{"compound": "FeCo3Al2", "space_group": "P-3m1", "system": "(01-12) surface", "method": "DFT (r2SCAN)", "work function [eV]": 4.80}
{"compound": "tetragonal Co2B (001)", "space_group": "I4/mcm, #140", "method": "DFT (r2SCAN)", "work function [eV]": 5.15}
{"compound": "tetragonal BaCo2Ge2 (001)", "space_group": "I4/mmm, #139", "method": "DFT (r2SCAN)", "work function [eV]": 1.32}
{"compound": "face-centered cubic Ni (331)", "method": "DFT (r2SCAN)", "work function [eV]": 4.44, "expt.": "Ni (A1 (fcc), Fm-3m): work function = 5.01 eV (photoelectric emission)"}
{"compound": "orthorhombic MnAl6 (111)", "method": "DFT (r2SCAN)", "work function [eV]": 4.28}
{"compound": "tetragonal VPt4 (301)", "space_group": "I4/m, #87", "method": "DFT (r2SCAN)", "work function [eV]": 5.02}
{"compound": "hexagonal CaIr3B2 (20-21)", "space_group": "P6/mmm, #191", "method": "DFT (r2SCAN)", "work function [eV]": 3.97}
{"compound": "tetragonal ScIr2B2 (001)", "space_group": "I4/mmm, #139", "method": "DFT (r2SCAN)", "work function [eV]": 2.06}
{"compound": "monoclinic TaV5C3 (310)", "space_group": "C2/m, #12", "method": "DFT (r2SCAN)", "work function [eV]": 3.62}
{"compound": "B1 LaSb (100)", "method": "r²SCAN+rVV10", "work function [eV]": 3.91}
{"compound": "tetragonal Sc4TiNi5 (110)", "space_group": "P4/mmm, #123", "system": "spin polarisation off", "method": "DFT (r2SCAN)", "work function [eV]": 3.58}
{"compound": "Ti2C", "space_group": "R-3m", "system": "(10-17) surface", "method": "DFT (r2SCAN)", "work function [eV]": 3.60}
{"compound": "hexagonal Mn2Co3Si (0001)", "space_group": "P63/mmc, #194", "method": "DFT (r2SCAN)", "work function [eV]": 4.28}
{"compound": "tetragonal Co9Ge4B2 (110)", "space_group": "I-42m, #121", "method": "DFT (r2SCAN)", "work function [eV]": 4.84}
{"compound": "monoclinic Sm3Co2Ge4 (20-3)", "space_group": "C2/m, #12", "method": "DFT (r2SCAN)", "work function [eV]": 3.45}
{"compound": "rhombohedral Fe3Sn2 (02-21)", "space_group": "R-3m, #166", "method": "DFT (PBEsol)", "work function [eV]": 4.54}